crystal & space group & system & functional & result \\
\hline
Sc$_{4}$Ru$_{2}$Sn$_{5}$ & P2/m & - & DFT (r2SCAN) & intensity reflection coefficient at 450 nm 54 %; intensity reflection coefficient at 550 nm 55 %; intensity reflection coefficient at 633 nm 58 %; intensity reflection coefficient at 650 nm 58 % \\
TlMnBr$_{4}$ & P$\bar{1}$ & - & r²SCAN+U+rVV10 & occupation n_6s per Tl atom 1.9; thallium 6s band centre (filled states only, valence band top at zero) -3.58 eV; occupation n_6p per Tl atom 0.8; occupation n_3d per Mn atom 5.2; manganese 3d band centre (filled states only, valence band top at zero) -3.94 eV; occupation n_4p per Br atom 5.4 \\
ordered Hg$_{0.8}$Cd$_{0.2}$Se & I$\bar{4}$m2 & - & r²SCAN+rVV10 & E$_{f}$ -0.3 eV atom⁻¹ \\
SrYGaS$_{4}$ & P2$_{1}$/m & - & DFT (r2SCAN) & occupation n_4d per Y atom 1.7; occupation n_4s per Ga atom 0.9; gallium 4s band centre (filled states only, valence band top at zero) -8.23 eV; occupation n_4p per Ga atom 1.8; occupation n_3p per S atom 4.9; sulfur 3p band centre (filled states only, valence band top at zero) -2.20 eV \\
Y$_{4}$AuTeS$_{2}$ & P2/m & - & DFT (r2SCAN) & ħω_p 2.97 eV; Fermi velocity v$_{F}$ (rms) 4.15 ×10⁵ m/s; resistivity–mean free path product (ρλ) 24.2 ×10⁻¹⁶ Ω m²; minimum unscreened plasma frequency 2.34 eV; max. plasma freq. 3.25 eV; ρλ product along the best axis 20.7 ×10⁻¹⁶ Ω m² \\
ScTi2Co2 & I4/mmm & - & DFT (r2SCAN) & smallest cobalt–cobalt separation d$_{min}$ 2.15 Å; NN Ti–Co separation 2.42 Å; NN Sc–Co separation 3.07 Å \\
MgMn$_{2}$C & P6$_{3}$/mmc & - & DFT (r2SCAN) & mean Bader effective charge Q$_{B}$ of Mg 1.38 e; mean Bader effective charge Q$_{B}$ of Mn 0.03 e; mean Bader effective charge Q$_{B}$ of C -1.44 e \\
Ti$_{4}$InSbN$_{2}$ & P$\bar{6}$m2 & - & DFT (r2SCAN) & spectral extent of optical hyperbolicity 0.00 eV; mean ε2 over 800–2500 nm (interband only, no Drude term) 35 \\
C12H12I3N2Sb & P-1 & - & r²SCAN+rVV10 & electron effective mass at 5° from [110] 1.1 m₀; electron effective mass at 14° from [1$\bar{1}$0] 3.8 m₀; electron effective mass at 14° from c* 9.1 m₀ \\
C$_{4}$H$_{8}$O$_{2}$ & P$\bar{1}$ & - & r²SCAN+rVV10 & E$_{f}$ -0.4 eV atom⁻¹ \\
CoNi$_{2}$Ir & Pmm2 & 193Ir Mössbauer resonance & DFT (r2SCAN) & Ir IS vs. Ir metal 0.92 mm/s \\
Sc$_{8}$GaTe$_{3}$ & Pm & - & DFT (r2SCAN) & net spin moment 0.0 Bohr magnetons per atom \\